Ba4AuO (I41/a) was studied in HSE06, where its calculated energy gap equals 0.00 eV.

ZrNi2Ir (Pmmn) was studied in r²SCAN, where its zz component of the Zr electric-field-gradient tensor in its principal axis system equals 0.53 ×10²¹ V/m², its electric field gradient asymmetry η at the zirconium nucleus equals 0.72, its Zr quadrupolar coupling magnitude equals 2.27 MHz, its highest nuclear quadrupole resonance frequency of zirconium equals 0.628 MHz, its zz component of the Ni electric-field-gradient tensor in its principal axis system equals -1.21 ×10²¹ V/m² and its electric field gradient asymmetry η at the nickel nucleus equals 0.17.

Na2PdCr2O8 (P-1) was studied in r²SCAN, where its V/N equals 13.7 Å³ per atom.

SI2O6 (iodosyl sulfate) (C2/c) was studied in r2SCAN+rVV10, where its m*_DOS,h equals 3.8 m_e, its Nv at 300 K equals 1.8e+20 per cm³ and its VB1–VB2 splitting equals 0.15 eV.

TiPtAuAl (F-43m) was studied in r²SCAN, where its real part of the dielectric function at 633 nm equals 2.6 and its imaginary part of the relative permittivity at 633 nm equals 13.

Ba3Zn2Sn2 (C2/m) was studied in r²SCAN, where its imaginary part of the interband dielectric function at 0.5 eV equals 19, its imaginary part of the interband dielectric function at 0.75 eV equals 15, its imaginary part of the interband dielectric function at 1 eV equals 16, its imaginary part of the interband dielectric function at 1.25 eV equals 16, its imaginary part of the interband dielectric function at 1.5 eV equals 15 and its imaginary part of the interband dielectric function at 2 eV equals 14.

LaMgON (Pca21) was studied in HSE06, where its calculated energy gap equals 2.54 eV.

Within r²SCAN, Sr6In5Sn (Cmmm) is found to have a first-neighbor distance r(Sr–In) of 3.41 Å and a first-neighbor distance r(Sr–Sn) of 3.47 Å.